Simulation summary

HISS gives an As dangling bond (backed by two Ga and one As) with added NH2 near the interface of Al2O3 on As-terminated GaAs(001) (1.2 Å into the GaAs from interface 2, the lower As-terminated (001) face of GaAs against Al2O3) (remark: one site in one model; a lower structure may be missing; the passivant also bonds to other atoms; the same calculation in HSE06 missed its lab check) a transition level above valence band of GaAs (0/-1) of 1.37 eV and a transition level above valence band of GaAs (-1/-2) of 1.51 eV.